Calculated properties

With HSE06 at r²SCAN's lattice, we obtain for a complex of a silicon-for-yttrium substitution and a calcium-for-yttrium substitution in C-type Y₂O₃ (q = +1, point group C1) a mean distance from Si to 4 O neighbours (for the defect's Si) of 1.679 Å.

Calculations on SiHCl₃ adsorbed on Si-terminated RhSi(011) (MnP type, axes b < a < c) carrying 12.6 preadsorbed Si per nm² (1.58 nm² surface supercell) with rev-vdW-DF2 (remark: the search may have missed a lower arrangement of the layer) yield a net Bader charge on the adsorbate of -0.07 e, a work function change on adsorption of 0.13 eV and a highest harmonic wavenumber of the adsorbate of 2214 cm-1.